Calculated properties

According to GGA-PBEsol, SrNi4P2 (space group P42/mnm, tetragonal) (remark: without LO-TO splitting) has a highest-frequency Γ mode without LO–TO splitting of 359 cm-1.